Computed values

At the HSE06 hybrid DFT level, francium magnesium selenide (Fr<sub>2</sub>MgSe<sub>2</sub>) in Ibam shows a calculated band gap of 2.80 eV.
At the HSE06 hybrid DFT level, CuMo2SbO8 in C2/c shows a calculated band gap of 1.53 eV.
According to GW (G0W0@r2SCAN), silver palladium chloride (Ag<sub>2</sub>PdCl<sub>4</sub>) in Cmce has a calculated band gap of 2.69 eV.
At the HSE06 hybrid DFT level, sodium barium oxide (NaBa<sub>3</sub>O<sub>2</sub>) in Cmcm shows a calculated band gap of 0.00 eV.
At the r2SCAN meta-GGA level, La<sub>4</sub>NiIr<sub>2</sub> intermetallic in C2/m shows a calculated band gap of 0.00 eV.
According to HSE06 hybrid DFT, Li2Pb2US6 in C2/m has a calculated band gap of 2.00 eV.
At the HSE06 hybrid DFT level, TiNbI6 in C2/m shows a calculated band gap of 0.99 eV.
According to HSE06 hybrid DFT, cesium lithium niobium oxide (CsLi<sub>6</sub>NbO<sub>6</sub>) in R-3m has a calculated band gap of 5.24 eV.